Simulation summary

beryllium imide (BeNH) (P4/nmm) | r2SCAN+rVV10 | formation energy from the elements: -0.91 eV atom⁻¹
Sb0.25Bi0.75O2 (C2/c), random-alloy phase | DFT-r2SCAN | formation energy from the elements: -1.20 eV atom⁻¹
F12Ge5 (P2_1/c) | r2SCAN+rVV10 | formation energy from the elements: -2.35 eV atom⁻¹
Hf2V4Fe3C3 (C2/c) | DFT-r2SCAN | formation energy from the elements: -0.50 eV atom⁻¹
strontium tellurite (SrTeO3) (P2_1/c) | DFT-r2SCAN | formation energy from the elements: -2.11 eV atom⁻¹
MoTe0.233Se1.767 (P6_3/mmc), random-alloy phase | r2SCAN+rVV10 | formation energy from the elements: -0.70 eV atom⁻¹
Re0.5Ti0.5 (P6_3/mmc), random-alloy phase | DFT-r2SCAN (remark: The cell didn't keep the structure that is given, since the atoms of one kind of site moved 0.41 Å together, its atoms lie 0.37 Å (rms) from their sites and it was strained by 11%, so its values are those of a distorted form) | formation energy from the elements: -0.33 eV atom⁻¹
Cu2CdSnTe3.6Se0.4 (I-42m), random-alloy phase | r2SCAN+rVV10 | formation energy from the elements: -0.26 eV atom⁻¹
Sc0.25Mn0.75Pd (P4/mmm), random-alloy phase | DFT-r2SCAN | formation energy from the elements: -0.60 eV atom⁻¹
Pb0.364Cd0.636Te (F-43m), random-alloy phase | r2SCAN+rVV10 (remark: The cell didn't keep the structure that is given, since the atoms of one kind of site moved 0.83 Å together, its atoms lie 0.57 Å (rms) from their sites and it was strained by 42%, so its values are those of a distorted form; The semilocal gap was 0.15 eV narrower at other k-points than at the end members' valleys, so the gap is too wide by about that) | formation energy from the elements: -0.43 eV atom⁻¹
AsAuBa (P6_3/mmc) | r2SCAN+rVV10 | formation energy from the elements: -1.08 eV atom⁻¹
HfSiS0.75Se0.25 (P4/nmm), random-alloy phase | r2SCAN+rVV10 | formation energy from the elements: -1.25 eV atom⁻¹
titanium arsenide (TiAs) (P6_3/mmc) | DFT-r2SCAN | formation energy from the elements: -1.06 eV atom⁻¹
AgMo6S8 Chevrel phase | DFT-r2SCAN | formation energy from the elements: -0.75 eV atom⁻¹
O24TiV15 (P1) | DFT-r2SCAN | formation energy from the elements: -2.70 eV atom⁻¹
Mg1.762Ni0.238Si (Fm-3m), random alloy | DFT-r2SCAN (remark: The cell didn't keep the structure that is given, since its atoms moved up to 1.0 Å from their sites, so its values are those of a distorted form) | formation energy from the elements: -0.12 eV atom⁻¹